Crystal	Case	Functional	Remark	Result
subsurface interstitial B in stepped Mo(321)	B in its lowest-energy position at depths up to 2.15 Å, 1.8 atoms nm⁻²	r²SCAN+rVV10 on rescaled rev-vdW-DF2 geometries	the same calculation in rev-vdW-DF2 missed its lab check on pure metals	formation energy of absorbed B from gas-phase BH$_{3}$ with 3/2 H$_{2}$(g) as by-product (negative means exothermic) -0.15 eV; ΔE relative to on-surface B 1.16 eV
subsurface S_i in CoSi$_{2}$(111) (Si termination)	S in its lowest-energy position at depths up to 2.58 Å, 2.0 atoms nm⁻²	RPBE on rescaled rev-vdW-DF2 geometries	the same calculation in rev-vdW-DF2 missed its lab check on pure metals; the thin clean slab is slightly more stable with its upper planes slid; metastable, as a structure with a displaced host atom lies over 1 eV lower	energy of absorption of sulfur with respect to gaseous H$_{2}$S minus H$_{2}$ (negative when exothermic) 3.72 eV; ΔE relative to on-surface S 4.40 eV